Within RPBE//r2SCAN+rVV10, the reaction Ga* + 3 F* + Zn(C2H5)2(g) → Ga vacancy + GaF2(C2H5)(g) + ZnF(C2H5)(g) at a top Ga atom (originally bonded to 6 F) on GaF3(01-12) at its sixfold site (2.01 nm² cell) (remark: r2SCAN+rVV10 missed its lab check on which materials etch) is found to have an overall reaction energy per removed atom of 1.33 eV.
Within RPBE//r2SCAN+rVV10, the reaction Al* + 3 F* + Sn(acac)2(g) → Al vacancy + AlF2(acac)(g) + SnF(acac)(g) at a top Al atom (originally bonded to 6 F) on α-AlF$_{3}$(01$\bar{1}$2), six-coordinated site (periodic surface cell, 1.92 nm² in area) (remark: r2SCAN+rVV10 missed its lab check on which materials etch) is found to have an overall reaction energy per removed atom of 1.87 eV.
Within HSE06-D3(BJ)//r2SCAN+rVV10, the reaction Hf* + 4 F* + 3 Ga(NMe2)3(g) → Hf vacancy + HfF(NMe2)3(g) + 3 GaF(NMe2)2(g) at a top Hf atom (originally bonded to 6 F) on HfF$_{4}$($\bar{1}$11) surface (periodic surface cell, 1.78 nm² in area) (remark: r2SCAN+rVV10 missed its lab check on which materials etch) is found to have an overall reaction energy per removed atom of 4.02 eV.
Within r2SCAN+rVV10, the reaction Zr* + 4 F* + 3 CF3COOH(g) → Zr vacancy + ZrF(CF3COO)3(g) + 3 HF(g) at a top Zr atom (originally bonded to 6 F; already out on the surface, 6.4 Å from its lattice site) on fluorinated monoclinic ZrO2(-111), with 18.0 F per nm² (in a rebuilt form of the surface, 1.33 nm² cell) (remark: this method missed its lab check on which materials etch; the surface has many rebuilt forms, and lower ones may exist; the surface is metastable, as it has a lower form) is found to have an overall reaction energy per removed atom of 3.07 eV.
Within ωB97M-V//r2SCAN+rVV10, the reaction Sc* + 3 F* + 2 Hdmae(g) → Sc vacancy + ScF(dmae)2(g) + 2 HF(g) (dmae = 2-dimethylaminoethoxide) at a top Sc atom (originally bonded to 5 F) on ScF$_{3}$(100) at its fivefold site (periodic surface cell, 1.62 nm² in area) (remark: r2SCAN+rVV10 missed its lab check on which materials etch; includes a rearrangement of the surface; the vacancy's form may be peculiar to r2SCAN+rVV10) is found to have an overall reaction energy per removed atom of 4.81 eV.
Within rev-vdW-DF2//r2SCAN+rVV10, the etch reaction CuCl2(s) + dmpe(g) → CuCl2(dmpe)(g) (dmpe = 1,2-bis(dimethylphosphino)ethane) of solid CuCl$_{2}$ in C2/m (remark: only r2SCAN+rVV10 has a lab check's verdict) is found to have an overall reaction energy per removed atom of -0.44 eV.
Within rev-vdW-DF2//r2SCAN+rVV10, the reaction Zr* + 4 F* + SiBr4(g) → Zr vacancy + ZrF3Br(g) + SiFBr3(g) at a top Zr atom (originally bonded to 6 F) on ZrF$_{4}$ (amorphous) (periodic surface cell, 1.39 nm² in area) (remark: r2SCAN+rVV10 missed its lab check on which materials etch; one site of one small amorphous model) is found to have an overall reaction energy per removed atom of 2.14 eV.
Within RPBE//r2SCAN+rVV10, the reaction Y* + 3 F* + CH3OH(g) → Y vacancy + YF2(OCH3)(g) + HF(g) at a top Y atom (originally bonded to 3 O and 3 F) on F-covered bixbyite Y$_{2}$O$_{3}$(111) with 3.1 F atoms per nm² (periodic surface cell, 1.94 nm² in area) (remark: r2SCAN+rVV10 missed its lab check on which materials etch) is found to have an overall reaction energy per removed atom of 6.69 eV.
The etch reaction MnCl2(s) + Hacnac(g) → MnCl(acnac)(g) + HCl(g) (acnac = 4-iminopent-2-en-2-olate) of bulk MnCl2 in R-3m was studied in rev-vdW-DF2//r2SCAN+rVV10 (remark: only r2SCAN+rVV10 has a lab check's verdict), where its overall reaction energy per removed atom equals 1.89 eV.
The etch reaction LaCl3(s) + 2 THF(g) → LaCl3(THF)2(g) of bulk LaCl3 in P63/m was studied in r2SCAN+rVV10, where its overall reaction energy per removed atom equals 1.07 eV.
Within ωB97M-V//r2SCAN+rVV10, the etch reaction CdF2(s) + C2H6(g) → CdF(C2H5)(g) + HF(g) of solid CdF$_{2}$ in Fm-3m (remark: only r2SCAN+rVV10 has a lab check's verdict) is found to have an overall reaction energy per removed atom of 3.74 eV.
The etch reaction CuCl(s) + THF(g) → CuCl(THF)(g) of bulk CuCl in F-43m was studied in ωB97M-V//r2SCAN+rVV10 (remark: only r2SCAN+rVV10 has a lab check's verdict), where its overall reaction energy per removed atom equals 0.93 eV.